According to r²SCAN, NbV2Rh [P42/mmc] has a Nb 4d projected DOS at the Fermi level (states/eV per Nb atom) of 0.47, a V 3d projected DOS at the Fermi level (states/eV per V atom) of 0.72 and a Rh 4d projected DOS at the Fermi level (states/eV per Rh atom) of 0.31.
According to r²SCAN, AuLa₂O₂ [I4/mmm, No. 139] has an average QTAIM charge of La of 1.97 e, an average QTAIM charge of Au of -1.25 e and an average QTAIM charge of O of -1.35 e.
According to HSE06, PaGaTl₂F₈ [I4̄m2, No. 119] has a computed band gap of 4.33 eV.
According to r²SCAN, Pt₄Lu₃ [R3̄, No. 148] has an absorption cross section per particle volume (C_abs/V) for a small sphere immersed in water, 400 to 700 nm of 17 μm²/μm³ and an absorption cross section per particle volume (C_abs/V) for a small sphere immersed in water, 700 to 1350 nm of 4.6 μm²/μm³.